1. epsilon-iron monosilicide: MACE-MPA-0 (machine-learned potential) volume 10.7 Å³/atom